First-principles data

crystal; case; theory; Wiberg bond order from Pb to the ligand's amine N; Wiberg bond order from Pb to the ligand's alcohol OH; Wiberg bond order from Pb to hydroxide
monocation [Pb(C2H7NO)(OH)]⁺ in water solution; "distorted trigonal pyramidal, singlet, ligand bound by 1 alcohol OH and 1 amine N, protonated at coordinated alcohol O; ligand, in any protonation state: ethanolamine"; ωB97M-V/SMD//B3LYP-D4 with no outer waters; 0.38; 0.24; 0.62